DFT results

| Formula | Symmetry | Functional | Density of states at the Fermi level [per eV per atom] |
|---|---|---|---|
| F1 Zr1 | R$\bar{3}$m, #166 | r2SCAN+rVV10 | 0.21 |
| Hf5CuPb3 | P63/mcm | r2SCAN meta-GGA | 0.68 |